RPBE predicts that an O vacancy near the interface of HfO2/SiO2 on Si(001) (model 2) (0.5 Å into the amorphous SiO2 from interface 1, the upper (001) face of Si against SiO2, total charge 0, reaction: Si-Si + H2O → Si-OH + H-Si) (remark: one path at one site in one model; the bonds that change differ from those named; not checked against measurements) has an energy of the reaction-path starting point relative to the neutral site and H₂O at infinite separation of 0.02 eV, a transition-state energy relative to the isolated neutral site and gas-phase H₂O of 2.55 eV and an E_FS relative to neutral site + H₂O(g) of 0.56 eV.